First-principles data

Q: What does r2SCAN give for an H atom (neighbours Ga at 1.69 Å (which has 3 O), Zn at 1.71 Å (3 O); nearest O at 2.73 and 2.81 Å) at an O vacancy holding one H (charge 0; as H on metal; the missing O was bonded to 2 Ga and 1 Zn; nearest metals Zn at 1.6 Å, Ga at 1.8 Å, Zn at 3.0 Å, Ga at 3.0 Å and Zn at 3.4 Å) in Ga-Zn-O in the amorphous phase (Ga:Zn at. ratio 1:2) (remark: a learned potential made the glass; this form is never the stable one in HSE06)?
A: The net s spin on the atom (in its PAW sphere) is 0.001 electrons.

Task: estimate the scalar-relativistic PBE0 result for a free pair of neutral magnesium and argon atoms (most stable electronic state found, E = 0 for the dissociated atoms) (remark: not checked against measurements).
Answer: interaction energy (0.125 Å apart) 10895.1 eV, interaction energy (0.15 Å apart) 7983.1 eV, interaction energy (0.2 Å apart) 4638.7 eV, interaction energy (0.25 Å apart) 2915.9 eV, interaction energy (0.3 Å apart) 1964.5 eV and interaction energy (0.35 Å apart) 1405.7 eV

Task: estimate the HSE06 ΔSCF on r²SCAN geometries result for a Ga atom (with a share of the trapped electrons; neighbours O at 1.84, 1.88 and 1.89 Å; nearest metal Zn at 2.56 Å; 1.67 Å from the defect) at an O vacancy holding one H (charge -1; as H on metal; the missing O was bonded to 1 Ga and 2 Zn; nearest metals Zn at 1.3 Å, Zn at 1.6 Å, Ga at 1.7 Å, In at 3.1 Å and Zn at 3.5 Å) in low-density non-crystalline InGaZnO4 (mass density 5.24 g/cm³) (remark: not checked against measurements; a learned potential made the glass; metals trap two of the electrons, and in HSE06 such forms are almost never as stable as charge +1; without the cell's charged background, about 0.2 eV higher per unit of positive charge).
Answer: core-level Ga 2p binding-energy shift (relative to its element's mean in the defect-free film) -0.83 eV

Q: What does PBE0-D3(BJ)//ωB97X-D3(BJ) give for gaseous BS (name: boron monosulfide) (remark: not checked against measurements)?
A: The vertical ionization energy is 11.28 eV, the adiabatic ionization energy is 11.09 eV, the vertical electron affinity is 2.05 eV and the anion vertical detachment energy is 2.26 eV.

Q: What does ωB97M-V//ωB97X-D3(BJ) give for gaseous TaCl3(OH) (name: trichloro(hydroxo)tantalum) (remark: not checked against measurements; spin-contaminated)?
A: The adiabatic electron affinity is 1.66 eV and the anion vertical detachment energy is 2.62 eV.

Q: What does r2SCAN give for a Ga atom (bonded to 4 O; 3.39 Å from the defect) at an O vacancy (charge 0; the missing O was bonded to 2 In and 1 Ga; nearest metals In at 1.7 Å, In at 1.8 Å, Ga at 2.4 Å, In at 3.0 Å and Ga at 3.4 Å) in amorphous In-Ga-Zn oxide (In:Ga:Zn = 3:2:1) (remark: such values missed their lab check; a learned potential made the glass)?
A: The quadrupole coupling C_Q of ⁷¹Ga is 15.4 MHz and the field-gradient asymmetry η is 0.64.

Task: estimate the rev-vdW-DF2 result for an ordered monolayer of the phosphonic acid C6H7O3P (R-PO(OH)2 → RPO3H* + ½ H2, R = phenyl) on bare Ru(0001) surface (remark: not checked against measurements; a small difference, which magnifies errors).
Answer: reaction energy per added molecule (on going from 3.17 to 3.97 per nm², negative if favourable) -3.0 eV and reaction energy per added molecule (on going from 3.97 to 4.54 per nm², negative if favourable) -2.3 eV

Q: What does B2GP-PLYP-D3(BJ)//ωB97X-D3(BJ) give for the gas-phase dissociative electron attachment e⁻ + TiF4(SMe2) → TiF4⁻ + Me2S (remark: not checked against measurements)?
A: The thermochemical threshold energy at 0 K is -1.04 eV.

Task: estimate the RPBE on rescaled PBEsol geometries result for a suspended 1.26 nm diameter [111]-oriented nanowire of cobalt aluminide in No. 221 (54-atom Al27Co27 repeat unit) (remark: this method missed its lab check on elements' work functions).
Answer: work function 4.55 eV

Task: estimate the RPBE result for O at the coincidence interface of Rh(111) with N-terminated TiN(111) (one solute atom per 1.00 nm², matched at 16:13 surface cells, rotated by 13.9°, TiN strained by -0.4% and -0.4%) (remark: the same calculation in r2SCAN missed its lab check; an idealized interface, with no sites tried inside the TiN).
Answer: Rice-Wang change in the work of separation per solute atom (negative if embrittling) (solute on the TiN fracture surface) -1.04 eV

Q: What does HISS give for Nb on Si's site in zinc-blende SiGe in F-43m (an ordered alloy, net spin 0 μB at charge +1 and 1 μB at charge 0) (remark: one charge would lose its carrier to a band; such values missed their lab check)?
A: The vertical emission energy if radiative (electron capture at charge +1) is 0.79 eV and the vertical photoionization energy (hole release from charge +1) is 0.57 eV.

Task: estimate the r2SCAN result for a Ga atom (bonded to 4 O at 1.80 to 1.92 Å) in amorphous 1:1:2 indium-gallium-zinc oxide (defect-free, melt-quenched sample 4) (remark: such values missed their lab check; a learned potential made the glass).
Answer: quadrupole coupling C_Q of ⁷¹Ga 17.2 MHz and field-gradient asymmetry η 0.70